monoclinic Fe<sub>2</sub>C<sub>2</sub>N<sub>3</sub>H<sub>3</sub>F<sub>5</sub> [C2/c, monoclinic] by r2SCAN => field gradient Vzz (C) -2.59 ×10²¹ V/m², field gradient's asymmetry (C) 0.32
tetragonal Ba<sub>4</sub>SbPO [I4mm, tetragonal], Sb-121 Mossbauer data by r²SCAN+rVV10 => isomer shift against InSb (Sb) 1.28 mm/s, quadrupole coupling (Sb) 2.56 mm/s, field gradient Vzz (Sb) -5.85 ×10²¹ V/m², field gradient's asymmetry (Sb) 0.00
monoclinic Pb<sub>4</sub>O<sub>2</sub>SCl<sub>2</sub> [C2/m, monoclinic] by r²SCAN+rVV10 => electron mass within layers 0.29 m_e, electron density of states mass 0.31 m_e, effective density of conduction states at 300 K 4.2e+18 per cm³, distance to the next conduction band 1.08 eV, hole mass 0.80 m_e, hole mass within layers 0.92 m_e
monoclinic MnRu<sub>2</sub> [C2/m, monoclinic] by r2SCAN => elastic constant (C44) 145 GPa, elastic constant (C55) 124 GPa, elastic constant (C66) 109 GPa, elastic constant (C15) -24.9 GPa, elastic constant (C25) 13.7 GPa, elastic constant (C35) 4.0 GPa